First-principles data

ScRuAl (space group No. 74) by r2SCAN => density of states at the Fermi level 0.50 per eV per atom
CaNi3PtB (space group No. 191) by r2SCAN => density of states at the Fermi level 0.38 per eV per atom